| Compound | Symmetry | Method | Result |
|---|---|---|---|
| RbMnPaO5 | Cc | r2SCAN+U | sizes of spin moments (with spin-orbit coupling, Mn) 2.42 μB; net spin moment (with spin-orbit coupling) 3.00 μB per formula unit |
| triclinic Ba₁₀CuO₃₀W₅Zn₄ | P1̄, #2 | r2SCAN+U | sizes of spin moments (with spin-orbit coupling, Cu) 0.74 μB; net spin moment (with spin-orbit coupling) 1.00 μB per formula unit |
| triclinic C₁₂H₁₂Br₆N₆Re | P1̄, #2 | r2SCAN+rVV10 | sizes of spin moments (with spin-orbit coupling, Re) 1.92 μB |
| monoclinic Co₃Pt | C2/m, #12 | r2SCAN | sizes of spin moments (with spin-orbit coupling, Co) 2.04 μB; sizes of spin moments (with spin-orbit coupling, Pt) 0.36 μB; net spin moment (with spin-orbit coupling) 6.09 μB per formula unit |